Computed values

| Crystal | Case | Theory | Remark | Result |
|---|---|---|---|---|
| reaction of aqueous HF with Ga(OH)₂(H₂O)-OZn(OH)(H₂O)₂ (a model cluster for oxides of In, Ga, Zn or Sn, including IGZO and ITO) that breaks the Ga-O bond | with 3 extra explicit water molecules and 1 M etchant, route where the new group first attaches to the metal | LC-ωPBE-D3(BJ)/SMD//B3LYP-D4 | this method missed its lab check; the metal has fewer neighbors than in many solids, so may react far more easily than its film; the metal may hold too few waters; ωB97M-V's barriers on metals are below measured ones; forms with a further bridge, which can be much lower, were left out | largest free energy barrier at 25 °C measured from the reactants or any preceding minimum 28.8 kJ/mol; log10 of the Eyring rate constant per bond (s⁻¹) at 25 °C and 1 M etchant 7.8 |
| hydrogenated amorphous silicon-carbon alloy (a-SiC:H) with 42 at.% H (model composition Si₄₀C₄₄H₆₀) | one NH3 molecule, most favorable site in one cell, center to nearest glass atom 2.15 Å before insertion, shortest contact after insertion 1.98 Å for H–H | r2SCAN+rVV10 | not checked against measurements; the glass is a bond-switching model | gas insertion energy E_ins (w.r.t. the free gas, negative for binding) -0.04 eV; solution-energy zero-point correction ΔE_ZPE 0.10 eV |